Simulation summary

Crystal & Symmetry & Method & Remark & Density of electronic states g(E) within roughly 0.4 eV on either side of the Fermi level [states/eV per atom] \\
\hline
Mg3ZnSe4 & Pm-3m, cubic & GGA-PBE & doubtful & 0.064 \\
CSi3 & R-3, rhombohedral & r²SCAN & doubtful & 0.125 \\